First-principles data

At the DFT (r2SCAN) level, cadmium telluromolybdate (space group P-42_1m) shows a shear modulus of 21 GPa and a Young's modulus of 57 GPa.
At the r2SCAN+U level, Ca6CdMnO8 (space group P4/mmm) shows a largest atomic moment of 4.28 μB, a magnetisation of 0.00 T and a lead of parallel spins over the best other order of -20 meV per magnetic atom.
According to DFT (r2SCAN), SrPtCd4 (space group P-6m2) has a computed band gap of 0.00 eV.
At the DFT (r2SCAN) level, CuMgZn (space group Imma) shows a volume of 14.8 Å³/atom.